First-principles data

With DD-PBE0 on HSE06 geometries, we obtain for the Y–C complex (Y_Zr–C_O) in monoclinic zirconium oxide (charge +2, spin 1/2, on the O site with 3 Zr at a mean 2.09 Å, about C1 symmetry, nucleus: Zr with 6 O at 2.07 to 2.24 Å and 1 C at 2.31 Å, 2.31 Å from the atom with the most spin) a C_Q(⁹¹Zr) of 37.1 MHz and a spin density integrated over the atom's Voronoi cell of 0.117 electrons. With DD-PBE0 on HSE06 geometries, we obtain for Ti on Al's site next to Zr on Al's site in wurtzite AlN (P63mc) (charge 0, spin 1, about Cs symmetry, nucleus: Zr with 5 N at 2.03 to 2.70 Å, part of the defect, 2.81 Å from the atom with the most spin) (remark: not checked against measurements; the ground state is unsure; the sign means little, as η is near 1) a C_Q(⁹¹Zr) of 32.6 MHz.